Calculated properties

Q: What does r2SCAN meta-GGA give for an AlAu₂Ca₂(100) slab (C2/c, No. 15) (thickness t = 19.7 Å)?
A: The density of states within about 0.2 eV of the Fermi level is 0.518 states/eV per atom.